Q: What does DFT (r2SCAN) give for TaNb5P6 in Amm2?
A: The maximum first-shell bond length around niobium is 2.544 Å.

Task: estimate the DFT (r2SCAN) result for Ta2Nb9 in C2/m (+3% uniaxial strain along [001]).
Answer: maximum first-shell bond length around niobium 2.956 Å and avg. transverse strain ε<sub>T</sub> -1.237 %

Q: What does hybrid DFT (HSE06) give for CaCdNb<sub>4</sub>O<sub>12</sub> in C2/m, No. 12 (-1% uniaxial strain parallel to [010])?
A: The maximum first-shell bond length around niobium is 1.985 Å and the avg. transverse strain ε<sub>T</sub> is 0.373 %.

Task: estimate the DFT (r2SCAN) result for VNbCN in C2/m (at 9 GPa).
Answer: maximum first-shell bond length around niobium 2.194 Å and relative volume change -2.832 %

Q: What does DFT (r2SCAN) give for TaNbB3 in Amm2 (+1.5% uniaxial strain along [010])?
A: The maximum first-shell bond length around niobium is 2.547 Å and the avg. transverse strain ε<sub>T</sub> is -0.365 %.

Q: What does r²SCAN+D3(BJ) give for NbSe<sub>6</sub>Sn<sub>2</sub> in C2/m, No. 12 (pressure: 1 GPa)?
A: The maximum first-shell bond length around niobium is 2.618 Å and the relative volume change is -3.056 %.

Task: estimate the r²SCAN+D3(BJ) result for NbS<sub>4</sub>Se<sub>4</sub>W<sub>3</sub> in Imm2, No. 44 (+3% uniaxial strain parallel to [001]).
Answer: maximum first-shell bond length around niobium 2.565 Å and avg. transverse strain ε<sub>T</sub> -0.515 %

Task: estimate the hybrid DFT (HSE06) result for fergusonite NbO<sub>4</sub>Y ((010) in-plane biaxial strain of -0.75%).
Answer: maximum first-shell bond length around niobium 1.910 Å and out-of-plane strain normal to (010) 0.545 %

Task: estimate the DFT (r2SCAN) result for GaNbO<sub>4</sub> in C2/m, No. 12 ((001) in-plane biaxial strain of +1.5%).
Answer: maximum first-shell bond length around niobium 2.292 Å and out-of-plane strain normal to (001) -1.000 %

Task: estimate the DFT (r2SCAN) result for InNb<sub>2</sub>O<sub>6</sub> in C2/m, No. 12 (pressure: 8 GPa).
Answer: maximum first-shell bond length around niobium 2.199 Å and relative volume change -7.842 %

Task: estimate the DFT (r2SCAN) result for Ge<sub>2</sub>NbSi<sub>2</sub>W in C2/m, No. 12 ((001) in-plane biaxial strain of -0.8%).
Answer: maximum first-shell bond length around niobium 2.728 Å and out-of-plane strain normal to (001) 0.533 %

Task: estimate the DFT (r2SCAN) result for Hf<sub>3</sub>Nb<sub>3</sub>Pt<sub>2</sub> in Pmm2, No. 25 (-4.5% uniaxial strain parallel to [010]).
Answer: maximum first-shell bond length around niobium 3.244 Å and avg. transverse strain ε<sub>T</sub> 0.971 %

Task: estimate the DFT (r2SCAN) result for Nb<sub>2</sub>O<sub>6</sub>Sn in C2/c, No. 15 ((001) in-plane biaxial strain of +1.5%).
Answer: maximum first-shell bond length around niobium 2.183 Å and out-of-plane strain normal to (001) -1.083 %

Task: estimate the DFT (r2SCAN) result for IrNb<sub>5</sub> in Cmmm, No. 65 (pressure: 12 GPa).
Answer: maximum first-shell bond length around niobium 2.793 Å and relative volume change -4.966 %

Task: estimate the DFT (r2SCAN) result for NbW in Amm2, No. 38 (-0.8% uniaxial strain parallel to [001]).
Answer: maximum first-shell bond length around niobium 3.285 Å and avg. transverse strain ε<sub>T</sub> 0.325 %

Q: What does DFT (r2SCAN) give for Cr<sub>2</sub>Nb<sub>6</sub>Sn in Imm2, No. 44 ((001) in-plane biaxial strain of +3%)?
A: The maximum first-shell bond length around niobium is 3.343 Å and the out-of-plane strain normal to (001) is -2.744 %.

Q: What does DFT (r2SCAN) give for C<sub>4</sub>NbW<sub>2</sub>Zr in C2/m, No. 12 ((001) in-plane biaxial strain of +2.4%)?
A: The maximum first-shell bond length around niobium is 2.290 Å and the out-of-plane strain normal to (001) is -1.409 %.

Task: estimate the DFT (r2SCAN) result for ordered ScTa<sub>0.5</sub>Nb<sub>0.5</sub>O<sub>4</sub> in Pnc2, No. 30 ((001) in-plane biaxial strain of -1.2%).
Answer: maximum first-shell bond length around niobium 2.141 Å and out-of-plane strain normal to (001) 1.035 %

Task: estimate the hybrid DFT (HSE06) result for N-Nb2O5 in C2/m (remark: doubtful: the result may have an error that comes from the set-up or the analysis).
Answer: maximum first-shell bond length around niobium 2.318 Å

Q: What does DFT (r2SCAN) give for Co<sub>3</sub>Cu<sub>2</sub>Nb<sub>4</sub>Ni<sub>3</sub> in Pm, No. 6 ((001) in-plane biaxial strain of +1.6%)?
A: The maximum first-shell bond length around niobium is 3.025 Å and the out-of-plane strain normal to (001) is -1.196 %.

Q: What does r²SCAN+D3(BJ) give for I<sub>5</sub>Nb in P-1, No. 2 (pressure: 8 GPa)?
A: The maximum first-shell bond length around niobium is 2.831 Å and the relative volume change is -22.65 %.

Task: estimate the DFT (r2SCAN) result for Co<sub>2</sub>MoNbRu<sub>2</sub> in Cm, No. 8 ((001) in-plane biaxial strain of -1%).
Answer: maximum first-shell bond length around niobium 2.978 Å

Task: estimate the DFT (r2SCAN) result for TaNbO5 in Pm (at 5 GPa).
Answer: maximum first-shell bond length around niobium 2.232 Å and relative volume change -2.220 %

Task: estimate the DFT (r2SCAN) result for Ge<sub>4</sub>NbTi<sub>2</sub>Zr<sub>3</sub> in Amm2, No. 38 ((100) in-plane biaxial strain of -1.6%).
Answer: maximum first-shell bond length around niobium 2.789 Å and out-of-plane strain normal to (100) 1.475 %

Q: What does DFT (r2SCAN) give for TiNbSi4 in F222 (-1.2% uniaxial strain along [010])?
A: The maximum first-shell bond length around niobium is 2.788 Å and the avg. transverse strain ε<sub>T</sub> is 0.102 %.

Q: What does DFT (r2SCAN) give for MgNbO<sub>6</sub>Sr<sub>2</sub> in C2/m, No. 12 ((001) in-plane biaxial strain of +3%)?
A: The maximum first-shell bond length around niobium is 1.990 Å and the out-of-plane strain normal to (001) is -2.013 %.

Task: estimate the DFT (r2SCAN) result for AlCu<sub>3</sub>Nb in Cmcm, No. 63 (+1.5% uniaxial strain parallel to [001]).
Answer: maximum first-shell bond length around niobium 3.179 Å and avg. transverse strain ε<sub>T</sub> -0.615 %

Q: What does DFT (r2SCAN) give for ordered MoTa<sub>0.5</sub>Nb<sub>0.5</sub>As<sub>3</sub> in Cm, No. 8 (pressure: 3 GPa)?
A: The maximum first-shell bond length around niobium is 2.645 Å and the relative volume change is -2.804 %.

Task: estimate the DFT (r2SCAN) result for ZrTaNb6 in Amm2.
Answer: maximum first-shell bond length around niobium 3.572 Å

Task: estimate the r²SCAN+D3(BJ) result for ordered NbW<sub>0.5</sub>Mo<sub>0.5</sub>Se<sub>4</sub> in Pmm2, No. 25 (+1.5% uniaxial strain parallel to [100]).
Answer: maximum first-shell bond length around niobium 2.586 Å and avg. transverse strain ε<sub>T</sub> -0.311 %

Task: estimate the DFT (r2SCAN) result for NbRh<sub>5</sub> in Cmmm, No. 65 ((010) in-plane biaxial strain of -0.8%).
Answer: maximum first-shell bond length around niobium 2.738 Å and out-of-plane strain normal to (010) 0.767 %

Task: estimate the hybrid DFT (HSE06) result for ordered GaTa<sub>0.25</sub>Nb<sub>0.75</sub>O<sub>4</sub> in C2, No. 5 (-3.6% uniaxial strain parallel to [001]).
Answer: maximum first-shell bond length around niobium 2.160 Å and avg. transverse strain ε<sub>T</sub> 0.885 %